Simulation summary

Compound & Space group & Case & Method & Remark & Result \\
\hline
HfZrO4 & Pc & W on Hf's site next to interstitial H, an ordered alloy & HSE06 & - & ε(3+/2+) − E_v 2.90 eV; E_c − ε(3+/2+) 2.68 eV; ε(2+/+) − E_v 3.21 eV; E_c − ε(2+/+) 2.37 eV; ε(+/0) − E_v 3.80 eV; E_c − ε(+/0) 1.78 eV \\
tetragonal SnF4 (tin(IV) fluoride) & No. 141 & (100) surface plane, terminated by F over SnF2 & r2SCAN & - & Δz of surface F (positive away from the slab center) -0.21 Å \\
rhombohedral F6IrMg(10-11) surface & No. 148 & terminated by a half-occupied layer of Mg over F & r2SCAN & - & specific surface energy 0.7 J/m² \\
AlxSc1−xN (x = 0.867) & No. 186 & chemically disordered alloy & HSE06 & - & computed E_gap with SO coupling 5.32 eV \\
rutile tin dioxide & - & vacancy-hydrogen pair (V_O–H_i) & HSE06 & the atom fills the vacancy; shallow levels aren't counted & lowest charge at which the defect is stable 1 e \\
Co1−xAlx (x = 0.746) & No. 225 & chemically disordered alloy & r2SCAN & The cell didn't keep the structure that is given, since its atoms moved up to 2.0 Å from their sites and it was strained by 9%, so its values are those of a distorted form & enthalpy of formation -0.2 eV atom⁻¹ \\
BaGe7P12 & R-3 & (02-21) surface, ending in half a plane of Ge over P & r2SCAN & - & specific surface energy 0.7 J/m² \\
YxIn1−xTaO4 (x = 0.1) & No. 13 & chemically disordered alloy & r2SCAN & - & mixing enthalpy 4.5 meV/atom; interaction parameter of mixing Ω_mix 0.302 eV per shared site; density 8.13 g cm⁻³; volume in excess of the Vegard's law prediction 0.4 % \\
Heusler InMgNi2(100) surface & - & terminated by a half-occupied layer of Ni over MgIn & r2SCAN & - & Δz of surface Ni (positive away from the slab center) -0.39 Å \\
ZnSe (zinc selenide) & - & indium replacing zinc & HSE06 & shallow levels aren't counted & only stable charge state 1 e \\
triclinic AgBi3O10P2(001) surface & No. 1 & terminated by O over BiO, from the bulk band edges & HSE06 & - & IP 7.1 eV \\
tetragonal FeGa3 (iron trigallide) & No. 136 & (111) surface plane, terminated by a half-occupied layer of Ga over Ga & r2SCAN & - & directionally averaged tensile surface stress 2.0 N/m \\